Relaxed structures from a DFT study of interstitial H near the interface of GeO2 on Ge(001)

They can include metastable forms and reference structures, such as a clean host or a free molecule. Learned potentials proposed many of the starting structures, and made any amorphous part.

A periodic cell (Ge248H13O126, charge -1), relaxed in HSE06:
387
Lattice="11.3532 11.3532 0 -11.3532 11.3532 0 0.4811 -0.3806 28.5721" pbc="T T T"
H -6.963 9.315 0.076
H 4.303 9.311 0.062
O 5.011 16.189 0.142
O -6.341 16.211 0.153
O -5.54 11.899 0.571
O 5.793 11.916 0.577
O -2.768 8.239 0.816
O -8.203 14.204 0.831
O -2.806 19.602 0.797
O 3.157 14.182 0.852
H -0.197 5.444 1.037
H -0.174 16.753 1.018
Ge 2.019 7.424 1.307
Ge -1.589 9.478 1.342
Ge -4.153 12.722 1.328
Ge 7.2 12.708 1.331
Ge 2.055 18.794 1.27
Ge -1.599 20.825 1.282
Ge -1.165 4.37 1.54
Ge -7.468 9.189 1.498
Ge 3.859 9.163 1.502
Ge -9.366 13.009 1.452
Ge 1.96 13.01 1.457
Ge -7.075 15.386 1.529
Ge 4.269 15.387 1.533
Ge -1.207 15.773 1.59
Ge -3.896 7.12 1.669
Ge -3.842 18.431 1.715
Ge 0.218 19.772 2.587
Ge 0.19 8.387 2.682
Ge -8.291 11.19 2.727
Ge -2.752 11.2 2.668
Ge 3.046 11.175 2.72
Ge 8.604 11.178 2.658
Ge 0.15 14.109 2.739
Ge 0.174 2.743 2.755
Ge 2.934 5.635 2.769
Ge 5.74 8.334 2.844
Ge -5.442 14.145 2.848
Ge 5.899 14.13 2.843
Ge 2.926 16.996 2.762
Ge -5.612 8.361 2.874
Ge -2.618 5.588 3.035
Ge -2.472 17.078 3.202
Ge -9.845 9.887 4.127
Ge -1.285 12.622 4.096
Ge 10.065 12.613 4.088
Ge 1.539 4.189 4.198
Ge -4.167 9.867 4.184
Ge 1.516 9.878 4.161
Ge 7.148 9.867 4.165
Ge -6.856 12.61 4.165
Ge 4.478 12.604 4.174
Ge 1.536 15.525 4.188
Ge -4.105 4.16 4.321
Ge 4.396 6.912 4.284
Ge -1.144 7.033 4.282
Ge -4.067 15.562 4.262
Ge 4.393 18.266 4.281
Ge -0.872 18.679 4.529
H 0.083 19.695 5.448
Ge -8.339 14.072 5.539
Ge 3.013 14.079 5.534
Ge -2.648 2.684 5.604
Ge 2.957 8.421 5.59
Ge -2.683 8.455 5.579
Ge 8.598 8.479 5.592
Ge 0.103 11.257 5.598
Ge -2.673 14.049 5.586
Ge 2.94 19.774 5.574
Ge 0.103 22.604 5.59
Ge 0.197 5.574 5.699
Ge -5.508 11.251 5.676
Ge 5.842 11.257 5.67
Ge -5.543 16.874 5.696
Ge 0.216 16.867 5.719
Ge 5.805 16.897 5.713
Ge -1.256 4.129 7.038
Ge -4.091 7.022 7.014
Ge -6.964 9.81 7.013
Ge -1.294 9.847 7.048
Ge 4.396 9.818 7.026
Ge 10.044 9.847 7.036
Ge -9.798 12.683 6.961
Ge 1.561 12.688 6.969
Ge -1.268 15.457 7.035
Ge -4.121 18.367 7.009
Ge 1.603 7.002 7.08
Ge -4.071 12.664 7.055
Ge 7.285 12.658 7.064
Ge -6.965 15.453 7.059
Ge 4.386 15.456 7.069
Ge 1.606 18.342 7.073
Ge -2.69 5.579 8.416
Ge -5.52 8.414 8.448
Ge -8.388 11.257 8.393
Ge 2.969 11.263 8.399
Ge -2.689 16.937 8.4
Ge 0.131 19.761 8.43
Ge 0.177 2.724 8.451
Ge 3.007 5.559 8.488
Ge 0.135 8.41 8.452
Ge 5.831 8.41 8.456
Ge -2.681 11.255 8.501
Ge 8.683 11.256 8.505
Ge -5.514 14.065 8.462
Ge 0.172 14.074 8.455
Ge 5.841 14.065 8.46
Ge 3.011 16.921 8.494
Ge -4.101 4.177 9.84
Ge -9.782 9.828 9.82
Ge 1.578 9.836 9.83
Ge -6.971 12.65 9.838
Ge 4.387 12.654 9.844
Ge -4.097 15.535 9.829
Ge -1.236 1.324 9.895
Ge 1.573 4.139 9.896
Ge -6.902 6.981 9.889
Ge -1.287 6.979 9.863
Ge 4.437 6.986 9.889
Ge -4.12 9.829 9.895
Ge 7.235 9.832 9.894
Ge -1.231 12.665 9.895
Ge 1.576 15.491 9.893
Ge -1.284 18.334 9.852
Ge -2.662 14.144 11.244
Ge 0.192 -0.131 11.277
Ge 3.013 2.713 11.307
Ge -2.66 2.795 11.254
Ge -5.506 5.55 11.307
Ge 5.843 5.548 11.297
Ge 0.135 5.568 11.285
Ge -8.345 8.438 11.252
Ge -2.696 8.394 11.304
Ge 3.005 8.438 11.262
Ge 8.659 8.392 11.296
Ge -5.586 11.242 11.28
Ge 0.19 11.219 11.287
Ge 5.769 11.24 11.281
Ge 3.011 14.068 11.309
Ge 0.134 16.92 11.276
Ge 1.583 7.007 12.637
Ge -4.157 12.746 12.569
Ge 7.196 12.746 12.572
Ge 1.586 18.357 12.629
Ge 1.621 1.251 12.716
Ge 4.421 4.147 12.734
Ge -1.259 4.165 12.745
Ge -4.12 6.972 12.73
Ge 7.229 6.972 12.72
Ge -1.224 9.799 12.691
Ge 10.13 9.801 12.681
Ge 1.623 12.604 12.72
Ge -1.258 15.515 12.736
Ge 4.42 15.501 12.738
Ge -6.983 9.837 12.759
Ge 4.371 9.84 12.762
Ge -2.731 11.319 13.884
Ge 8.623 11.316 13.882
Ge 0.214 2.686 14.08
Ge 2.962 5.603 14.084
Ge -5.583 8.372 14.142
Ge 0.23 8.377 14.132
Ge 5.772 8.371 14.139
Ge 0.213 14.041 14.079
Ge -5.504 14.067 14.141
Ge 5.848 14.068 14.144
Ge 2.96 16.957 14.086
Ge 0.231 19.73 14.121
Ge -2.683 5.602 14.165
Ge -2.686 16.953 14.152
Ge -8.367 11.236 14.275
Ge 2.986 11.236 14.28
Ge -4.053 9.867 15.306
Ge 7.298 9.867 15.303
Ge -1.297 12.611 15.366
Ge 10.057 12.607 15.365
Ge 1.615 4.125 15.487
Ge 1.613 15.477 15.49
Ge -1.188 18.32 15.546
Ge -4.102 4.163 15.561
Ge -1.186 6.968 15.559
Ge 4.266 7.029 15.611
Ge -6.84 12.619 15.645
Ge 4.512 12.621 15.649
Ge -4.102 15.518 15.555
Ge 4.265 18.382 15.614
Ge 1.546 9.775 15.722
Ge 1.546 21.127 15.715
Ge 9.155 8.948 16.554
Ge -2.196 8.952 16.56
Ge -0.471 10.778 16.717
Ge 10.882 10.772 16.714
Ge -2.412 2.884 16.782
Ge -2.414 14.242 16.782
Ge 3.328 3.042 16.905
Ge -0.013 5.269 16.886
Ge 5.634 5.46 16.869
Ge -5.332 11.135 16.897
Ge 6.021 11.135 16.897
Ge 3.326 14.395 16.913
Ge -0.017 16.626 16.882
Ge 5.633 16.812 16.874
O -1.259 4.094 17.307
Ge 2.944 8.397 17.276
O -1.263 15.452 17.31
Ge 2.942 19.753 17.274
O 4.487 4.255 17.501
O 4.484 15.61 17.505
H -4.44 11.982 17.805
H 6.915 11.981 17.803
H 0.584 5.636 18.225
O -4.957 6.408 18.171
O 6.394 6.414 18.164
O -2.929 8.804 18.175
O 8.419 8.802 18.169
H 0.579 17.002 18.219
O 10.827 11.488 18.347
O -2.898 13.517 18.326
O 8.462 13.513 18.329
O 2.544 2.456 18.378
Ge -6.652 9.72 18.381
Ge 4.701 9.721 18.383
O -0.53 11.499 18.35
O 2.548 13.809 18.389
O 2.097 7.422 18.568
O 2.09 18.788 18.57
O -0.666 7.481 19.349
O -7.386 11.066 19.261
O 3.97 11.064 19.27
O -0.669 18.844 19.345
O -5.833 8.72 19.601
O 5.525 8.726 19.603
O 6.748 15.247 19.567
O -4.601 15.259 19.567
Ge -4.984 7.205 19.726
Ge 6.367 7.206 19.721
Ge -2.145 8.384 19.666
O 1.109 9.711 19.66
Ge -2.152 19.739 19.663
O 1.105 21.072 19.703
Ge 0.968 7.982 19.794
Ge -3.103 14.37 19.823
Ge 8.252 14.369 19.823
Ge 0.963 19.339 19.801
Ge -0.258 10.772 19.9
Ge 11.082 10.777 19.907
Ge 2.616 2.95 20.045
Ge 2.626 14.3 20.057
O -1.717 3.998 20.184
O -1.709 15.336 20.186
O 3.856 4.145 20.278
O 3.86 15.504 20.285
O 1.122 3.739 20.431
O -3.389 7.456 20.435
O 7.962 7.451 20.431
O -1.622 9.835 20.496
O 9.715 9.839 20.495
O 1.129 15.077 20.454
Ge -5.845 15.762 20.705
Ge 5.514 15.756 20.713
O -5.707 6.127 20.911
O 5.629 6.133 20.899
Ge -7.372 11.578 20.912
Ge 3.997 11.57 20.923
O 0.161 0.702 20.968
O 0.202 12.03 20.974
O -8.474 12.911 21.054
O 2.908 12.914 21.069
O -3.323 13.267 21.151
O 8.045 13.266 21.155
Ge -0.379 3.889 21.292
O -5.755 12.07 21.336
O 5.617 12.054 21.343
Ge -0.379 15.217 21.304
O 1.249 7.583 21.468
O 1.243 18.904 21.465
O -7.823 10.23 21.905
O 3.539 10.223 21.914
O -0.421 5.416 22.08
Ge -4.781 13.28 22.111
Ge 6.587 13.27 22.115
O -0.426 16.734 22.11
O -5.469 14.888 22.169
O 5.894 14.875 22.172
Ge -0.094 1.09 22.646
O -0.634 2.739 22.565
O -5.656 8.403 22.581
O 5.698 8.394 22.609
O -0.65 14.049 22.559
Ge -0.06 12.418 22.651
Ge 0.444 6.729 22.776
Ge 0.437 18.061 22.779
Ge -6.906 9.495 23.183
Ge 4.448 9.49 23.201
O -1.203 11.292 23.268
O 10.079 11.351 23.251
O 3.404 2.862 23.637
O -0.894 7.537 23.609
O 3.411 14.259 23.648
O -0.9 18.875 23.604
O 1.305 0.994 23.683
O -3.636 6.415 23.69
O 1.351 12.355 23.671
O -4.381 12.903 23.744
O 6.988 12.89 23.748
O -3.64 17.764 23.723
Ge -5.223 7.166 23.764
Ge 6.129 7.165 23.803
O 1.73 6.267 23.863
O 1.73 17.613 23.864
H 3.925 3.563 24.039
O 4.683 6.14 23.985
O 4.687 17.495 23.955
O -8.095 8.62 24.106
O 3.259 8.621 24.133
O -6.289 10.816 24.138
O 5.067 10.816 24.148
H 3.938 14.948 24.062
Ge 3.203 18.288 24.542
Ge 2.107 2.238 24.608
Ge -2.107 6.709 24.595
Ge 3.198 6.933 24.564
O -3.405 10.394 24.594
O 7.947 10.377 24.623
Ge -4.773 11.472 24.648
Ge 2.118 13.612 24.609
Ge -2.106 18.067 24.615
Ge 6.586 11.466 24.659
O 0.988 3.532 24.916
Ge -1.802 11.077 24.899
Ge 9.555 11.061 24.896
O 0.957 14.871 24.898
O -1.305 5.238 25.094
O -1.304 16.603 25.132
O -5.3 8.214 25.168
O 6.051 8.213 25.205
O 10.513 9.765 25.533
O -0.92 9.783 25.639
H -1.817 12.357 25.709
H 9.553 12.307 25.758
Ge -0.126 4.306 25.991
O -2.622 7.6 26.017
O -8.549 12.868 26.03
O 2.817 12.897 26.035
Ge -0.118 15.657 26.006
O -2.61 18.988 26.024
O 3.074 6.68 26.286
O -4.92 12.024 26.295
O 6.43 12.029 26.301
O 3.094 18.052 26.266
Ge -4.252 7.999 26.529
O -9.654 10.208 26.482
O 1.673 10.254 26.452
Ge 7.113 8.008 26.56
O -0.991 3.017 26.804
O -0.974 14.375 26.833
O 0.502 7.763 26.921
Ge 0.189 9.468 26.917
O 0.495 19.095 26.94
Ge 0.183 20.801 26.884
Ge -8.684 11.504 27.089
Ge 2.668 11.524 27.082
O 0.826 5.127 27.21
O 0.88 16.466 27.196
O -4.953 6.61 27.299
O 6.429 6.617 27.333
Ge 1.737 6.624 27.442
O -7.14 10.77 27.442
O 4.205 10.772 27.433
Ge 1.764 17.976 27.428
O -4.434 9.455 27.47
O 6.913 9.467 27.495
Ge -5.404 10.929 27.552
Ge 5.939 10.936 27.558
O -3.241 4.353 27.681
O -3.25 15.685 27.686
Ge -2.003 3.231 28.23
Ge -1.993 14.593 28.259
O 10.769 9.926 28.379
Ge -4.407 5.415 28.457
O -0.488 9.91 28.466
O -9.544 11.995 28.522
O 1.807 12.002 28.516
Ge -4.382 16.766 28.487
O -2.728 13.014 28.566
O 8.603 13.022 28.559
